## Bi$_3$SbTe$_6$ (Pm), sheet, 1-layer-thick film
MACE-MPA-0+D3(BJ) (machine-learned potential) results
cleaving energy: 0.49 J/m^2

## FeC$_2$N$_2$Te$_2$ (C2/m)
rev-vdW-DF2 results
computed bandgap energy: 0.67 eV

## delta′-NbN, neutral Nb vacancy defect, nitrogen-rich, 36 atoms/cell
PET-OMAD-S (machine-learned potential) results
defect formation enthalpy ΔH$_f$: -0.96 eV

## NbWS$_2$Se$_2$ (P3m1), N-for-S substitution (next to 3 Nb), 1-in-8 replacement
GFN1-xTB (tight binding) results
DOS within ~0.4 eV of E$_F$: 0.446 states/eV per atom

## ordered Al$_{0.5}$In$_{0.5}$N (R3m), neutral In vacancy defect, supercell size: 28 atoms
DFT-r2SCAN results
computed width of the largest electronic gap close to E$_F$: 0.825 eV
computed HOMO-LUMO energy gap ΔE$_{HL}$: 0.825 eV
measured: Al0.5In0.5N (alloy, wurtzite, P63mc): optical gap = 2.56 eV (film, sputtered on sapphire, degenerate n-type 10^20-10^21 cm-3, Burstein-Moss shifted)

## MoWS4 (P-6m2), Re substituting for Mo, under -1% of biaxial strain in the (0001) plane, 1 in 4
PW91 results
remark: doubtful
total magnetic moment per cell: 0.000 μ_B
maximum local spin moment: 0.000 μ_B

## CuAl$_3$ (R$\bar{3}$m), (11$\bar{2}$0) face, 8.5 Å slab
DFT-PBEsol results
WF: 3.83 eV

## ordered Mg$_{0.5}$Zn$_{0.5}$Te (R3m), (11$\bar{2}$0) face, 4.4 Å slab
HSE06@PBE results
computed lowest direct band-gap energy E$_{dir}$: 3.390 eV